DFT results

Within ωB97M-V//r2SCAN+rVV10, the reaction O-H* + MoOCl4 → O-MoCl4(OH)* on (101)-oriented α-cristobalite SiO₂ with single ≡Si–OH groups at a surface concentration of 4.9 nm⁻² (1.63 nm² surface unit cell) (remark: not checked against measurements) is found to have a reaction energy with the products still adsorbed, referenced to the separated reactants of -0.05 eV.
Within optB88-vdW//rev-vdW-DF2, CH₃C(O)NCH₂* + O* -> CH₃C(O)NCH* + OH* on Ru (10-15) (remark: not checked against measurements) is found to have a ΔE of reaction with adsorbates at infinite separation of 0.42 eV.